First-principles data

## Sc<sub>2</sub>MnIr<sub>5</sub>B<sub>2</sub> (space group #127)
r2SCAN results
ΔE<sub>f</sub>: -0.9 eV per atom

## Cs<sub>4</sub>AgHgO<sub>4</sub> (space group #12)
r2SCAN results
ΔE<sub>f</sub>: -1.0 eV per atom